DFT results

AlBIn₆N₂P₆ in Imm2 (+2.25% uniaxial strain parallel to [010]) was studied in PBE, where its longest center-to-vertex distance in the N coordination polyhedron equals 2.254 Å and its avg. transverse strain ε_T equals -0.630 %. Within r2SCAN, ordered Si₀.₅Ge₀.₂₅Sn₀.₂₅ in P4̄m2 (-1% uniaxial strain parallel to [001]) (remark: without LO-TO splitting) is found to have an ω_max(Γ) of 384 1/cm.